1. Si: silicon with 2 C added and 4 Si removed, in charge state −2, structure 4e43ba: PBEsol energy referenced to the starting point -0.44 eV